First-principles data

Crystal  Symmetry  System  Functional  Remark  net spin moment [μ_B/atom]  experiment
TiCoIrAl  Pmmm  at the lattice parameters of TiCoNiAl  LDA  -  0.01  -
Pd5Mn  Cmmm  -  optB86b-vdW  -  0.83  -
YMnRuSi2  I-4m2  -  r²SCAN  -  0.56  -
CoIrGe2  Pmc21  on the lattice of RuIrGe2  r2SCAN+rVV10  -  0.18  -
TaIrCo4  F-43m  -  PBEsol  -  0.87  -
layered perovskite Sr2VO4  -  (001) in-plane biaxial strain of +2%  optB88-vdW  -  0.12  -
InMnO3  P63/mmc  at 3 GPa  r2SCAN+SOC  -  0.80  -
MnTiF6 (manganese hexafluorotitanate)  R-3  -  r²SCAN  -  0.62  -
Sr2FeTaO6  Fm-3m  -  HSE06  not the ground state  0.50  -
FePt3B2  Fmm2  on the lattice of FeNi3B2  HSE06  -  0.43  -
MnHgSe2  R-3m  -  LDA+SOC  -  0.62  -
Sc2MnNi2Sn  P-3m1  on the lattice of Sc2MnRu2Sn  v2-sregTM  -  0.69  -
MnPtNi4  Cmmm  -  PBEsol  -  1.00  -
LaCrO3  R-3c  -  PBEsol+U  not the ground state  0.60  -
LuMgTi4Co6  I4/mmm  -  LDA  -  0.00  -
VBrCl  P3m1  -  mTASK  not the ground state  1.00  -
Co2NiIn2  R3m  at the lattice parameters of Co2NiAl2  AM05  -  0.36  -
HfFe5  F-43m  ε = +3.6% along [110], all other strain components zero  HSE06  -  2.05  -
MnTe  Cmc21  -1.2% biaxial strain in the (100) plane  PBEsol  -  0.00  -
TaRuPt4  F-43m  -  AM05  -  0.18  -
Hf2MnFeRu4  I4/mmm  -  HSE06  -  0.98  -
CrRh5  Cmmm  -  PBEsol+SOC  -  0.12  -
PbRuTeO6  P312  (0001) in-plane biaxial strain of +1%  PBEsol  -  0.22  -
NiCu  P-6m2  on the lattice of PdCu  PBEsol  -  0.14  -
Ni2Au  I4/mmm  -  r2SCAN+SOC  -  0.45  -
CoS2  Pnnm  -  PBEsol  -  0.30  CoS2 (pyrite, Pa-3): saturation moment per atom 0.283 μB
LaTi2In3  P4/mmm  -  HSE06  -  0.52  -
NiTaF6  Fm-3m  -  mBEEF  -  0.19  -
Ba2ScRuO6  Fm-3m  -  LDA  not the ground state  0.19  -
MnAu2Ga  Fm-3m  +1.2% uniaxial strain along [110]  BLYP  -  0.99  -
Cu2MnSiS3Te  Cm  -  PBEsol  not the ground state  0.62  -
Fe3GaAl2  P4/mmm  -  LDA  -  0.36  -